Calculated properties

Ti4Mo2Mn7 (space group R-3m), no spin
functional: r2SCAN meta-GGA
cell volume per atom: 13.0 Å³ per atom